We ran LDA on a free-standing 2D crystal of ReSSe in P3̄m1, trigonal (1 layer) (remark: doubtful: it includes the strain energy of another functional's geometry) and found that its E_form is -0.3 eV per atom.
We ran PET-OMat-S (machine-learned potential) on Ag3CuSn2 in Immm and found that its lowest optical phonon frequency at Γ (imaginary shown as negative) is 55.34 1/cm.